Computed values

With r2SCAN+rVV10, we obtain for tetragonal LaRuCH2 [P4/mmm, #123] a ρ_calc of 7.32 g/cm³, a crystal binding energy relative to isolated atoms of 5.04 eV atom⁻¹ and a Fermi-level density of states of 0.308 per eV per atom.
With r2SCAN+rVV10, we obtain for monoclinic Cs2Li3I5 [C2/m, #12] a ρ_calc of 4.04 g/cm³, a formation energy with respect to competing phases of 0 meV atom⁻¹ and a crystal binding energy relative to isolated atoms of 2.91 eV atom⁻¹.
With DFT (r2SCAN), we obtain for hexagonal CeRu3B2 [P6/mmm, #191] a ρ_calc of 9.79 g/cm³, a formation energy with respect to competing phases of -23 meV atom⁻¹, a crystal binding energy relative to isolated atoms of 6.41 eV atom⁻¹ and a Fermi-level density of states of 0.65 per eV per atom.
With r2SCAN+rVV10, we obtain for rhombohedral CsAcSe2 [R-3m, #166] a ρ_calc of 5.63 g/cm³, a formation energy with respect to competing phases of -100 meV atom⁻¹ and a crystal binding energy relative to isolated atoms of 4.61 eV atom⁻¹.
Calculations on orthorhombic NeTe2 [Pmmm, #47] with optB86b-vdW yield a ρ_calc of 4.66 g/cm³ and a Fermi-level density of states of 0.458 per eV per atom.
With DFT (PBE), we obtain for Nb6PtAg [Pm-3] a ρ_calc of 10.07 g/cm³, a formation energy with respect to competing phases of 83 meV atom⁻¹, a crystal binding energy relative to isolated atoms of 6.37 eV atom⁻¹ and a Fermi-level density of states of 1.22 per eV per atom.
Calculations on rhombohedral Mg3AlN3 [R3m, #160] with DFT (r2SCAN) yield a ρ_calc of 2.85 g/cm³, a formation energy with respect to competing phases of 71 meV atom⁻¹ and a crystal binding energy relative to isolated atoms of 4.35 eV atom⁻¹. When Mg3AlN3 (hexagonal) is measured, the density is 2.8 g/cm³.
Calculations on tetragonal Na5CuOTe2 [P4mm, #99] with DFT (r2SCAN) yield a ρ_calc of 2.96 g/cm³, a formation energy with respect to competing phases of 161 meV atom⁻¹ and a crystal binding energy relative to isolated atoms of 2.81 eV atom⁻¹.
With DFT (r2SCAN), we obtain for tetragonal Sr3BiF4 [P4/mmm, #123] a ρ_calc of 5.43 g/cm³, a formation energy with respect to competing phases of -7 meV atom⁻¹, a crystal binding energy relative to isolated atoms of 4.84 eV atom⁻¹ and a Fermi-level density of states of 0.09 per eV per atom.
With DFT (r2SCAN), we obtain for orthorhombic Cu3Si5P8 [Pmm2, #25] a ρ_calc of 3.38 g/cm³, a formation energy with respect to competing phases of 12 meV atom⁻¹, a crystal binding energy relative to isolated atoms of 4.14 eV atom⁻¹ and a Fermi-level density of states of 0.14 per eV per atom.
With rev-vdW-DF2, we obtain for Sb4Te3Se3 [Cm] a ρ_calc of 5.98 g/cm³ and a formation energy with respect to competing phases of 39 meV atom⁻¹.
With DFT (r2SCAN), we obtain for rhombohedral SrCaO2 [R-3m, #166] a ρ_calc of 4.30 g/cm³, a formation energy with respect to competing phases of 29 meV atom⁻¹ and a crystal binding energy relative to isolated atoms of 5.45 eV atom⁻¹.
With r2SCAN+rVV10, we obtain for trigonal CsRbPdC2 [P-3m1, #164] a ρ_calc of 4.23 g/cm³ and a crystal binding energy relative to isolated atoms of 4.32 eV atom⁻¹.
Calculations on trigonal CaLa2SbPo2 [P-3m1, #164] with r2SCAN+rVV10 yield a ρ_calc of 6.77 g/cm³, a formation energy with respect to competing phases of 5 meV atom⁻¹, a crystal binding energy relative to isolated atoms of 4.64 eV atom⁻¹ and a Fermi-level density of states of 0.31 per eV per atom.
Calculations on Sr2C6P [P-6m2] with r2SCAN+rVV10 yield a ρ_calc of 3.34 g/cm³, a formation energy with respect to competing phases of 53 meV atom⁻¹, a crystal binding energy relative to isolated atoms of 6.37 eV atom⁻¹ and a Fermi-level density of states of 0.18 per eV per atom.
With r2SCAN+rVV10, we obtain for chalcopyrite CdSiP2 a ρ_calc of 3.99 g/cm³ and a crystal binding energy relative to isolated atoms of 3.59 eV atom⁻¹. When it is measured, the density is 4 g/cm³ (chalcopyrite).